Calculated properties

According to rVV10, PSe2S3F (P1) has an effective mass of electrons of 0.78 m0.